When C2TiZr2 (No. 71) (ε_biax = +1% in the (001) plane) is calculated with DFT-LDA, the DOS within ~0.2 eV of E_F is 0.517 states/eV per atom.